* GaCo₂B₂ (Immm, orthorhombic): r2SCAN formation energy -0.18 eV/atom
* Mo₅MgY₁₈O₃₆ (P3, trigonal): r2SCAN+U formation energy -3.50 eV/atom
* LiNaS (P4/nmm, tetragonal): r2SCAN formation energy -1.40 eV/atom
* RhScO₃ (R3c, rhombohedral): HSE06 formation energy -2.31 eV/atom
* Ag₂Pt₂B (P4/mbm, tetragonal): r2SCAN formation energy -0.19 eV/atom
* GaCuK₂As₂ (Ibam, orthorhombic): r2SCAN+rVV10 formation energy -0.44 eV/atom
* ScTlTeO₆ (P321, trigonal): r2SCAN formation energy -1.83 eV/atom
* Pt3Ag2Au4 (Cm): r2SCAN+rVV10 formation energy 0.03 eV/atom